Calculated properties

monoclinic CoAg2F5 in C2/c, monoclinic; DFT (PBEsol); calculated minimum vertical gap between the valence and conduction bands 0.20 eV
cubic AuCs3F4 in Pm-3m, cubic; HSE06 hybrid DFT; calculated minimum vertical gap between the valence and conduction bands 2.59 eV
MgC2 in P42/mnm; HSE06 hybrid DFT; calculated minimum vertical gap between the valence and conduction bands 3.99 eV
monoclinic Bi2Y6Se5S7 in Pm, monoclinic; HSE06 hybrid DFT; calculated minimum vertical gap between the valence and conduction bands 2.24 eV
tetragonal GaGd2RbS5 in I4/mcm, tetragonal; r2SCAN+rVV10; calculated minimum vertical gap between the valence and conduction bands 1.06 eV
monoclinic ZnCuNaS2 in P2/m, monoclinic; r2SCAN meta-GGA; calculated minimum vertical gap between the valence and conduction bands 1.40 eV
rhombohedral Th3Ca3Sb2Se6 in R3, rhombohedral; HSE06 hybrid DFT; calculated minimum vertical gap between the valence and conduction bands 0.88 eV
Han purple (BaCuSi2O6) in I4/mmm, tetragonal; r2SCAN+rVV10; calculated minimum vertical gap between the valence and conduction bands 1.99 eV